According to r2SCAN, the (010) surface of Ba3Sc2Bi4 [C2/m] (9.9 Å film) has a valence band maximum below the vacuum level of 3.62 eV.

At the r2SCAN level, the (110) surface of AgCu3 [P4/mmm] (11.4 Å film) shows a surface energy σ of 1.37 J/m2.

According to PBEsol, Sc₄IrCo₂ [R3̄m] has an average DOS within approximately ±0.2 eV of the Fermi level of 0.626 states/eV per atom, a Hill shear modulus of 44.05 GPa, a VRH Young's modulus of 116.7 GPa, an elastic constant C11 of 171.6 GPa, an elastic constant C12 of 81.11 GPa and an elastic constant C13 of 86.33 GPa.

According to SevenNet-l3i5+D3(BJ) (machine-learned potential), a Tl atom occupying a Cd lattice site in orthorhombic CdSnO₃ (1 out of 8) has a substitution energy of 1.28 eV.